DFT results

DFT-PBE gives Al5PAs2Sb2 (Cm) (on the lattice of Ga5PAs2Sb2) a mean distance to the nearest neighbour of 2.495 Å and a mean distance from the Al site to its 4 nearest neighbours of 2.552 Å.

DFT-PBE gives K2Hg3Ge2Se8 (C2) (on the lattice of K2Hg3Ge2S8) a mean distance to the nearest neighbour of 2.515 Å and a mean distance from the Se site to its first shell of neighbours of 2.456 Å.

DFT-PBEsol gives Zn2HfSnO6 (R3) (+1.6% biaxial strain in the (11-20) plane, other dimensions held) a mean distance to the nearest neighbour of 2.005 Å, a shortest distance from Zn to its first shell of neighbours of 1.973 Å and a longest distance from Zn to its first shell of neighbours of 2.016 Å.

DFT-PBE predicts that tetragonal Pb₂NbZrO₆ (P4/mmm, no. 123) (keeping the Pb₂NbTiO₆ lattice) has a mean distance to the nearest neighbour of 2.167 Å and a mean distance from the Zr site to its 6 nearest neighbours of 2.030 Å.